compound, space group, method, result
Sc2NiSe, Cmcm, DFT (r2SCAN), nearest neighbours (Ni–Ni) 2.49 Å; nearest neighbours (Sc–Ni) 2.62 Å; nearest neighbours (Sc–Se) 2.73 Å
Mn3Co, P4/mmm, DFT (r2SCAN), unscreened plasma energy of free electrons 4.41 eV; least unscreened plasma energy over polarisations 3.90 eV; lowest plasmon 14.97 eV; sunlight absorbed by an opaque piece 48 %; daylight through a 10 nm film 21 %; width of hyperbolic range 0.00 eV